Computed values

compound  space group  case  method  remark  result
(11-20) rhombohedral RuTi4 surface  R-3m, rhombohedral  slab thickness = 4.4 Å  r2SCAN  -  density of states within about 0.2 eV of the Fermi level 1.582 states/eV per atom
orthorhombic Au3BaIn3  Pmmn, orthorhombic  -  optB88-vdW  -  energy of formation -0.51 eV per atom
BaIrO5  P-1  Ru substituting for Ir, 1 in 4  HSE06  doubtful: a missing or small moment may come from starting with too little spin, or none  density of states within about 0.4 eV of the Fermi level 0.190 states/eV per atom
tetragonal Ga9ScY2  P4/mmm, tetragonal  Tb(Y) center, substitution level 1/4  r2SCAN  -  substitution energy -0.02 eV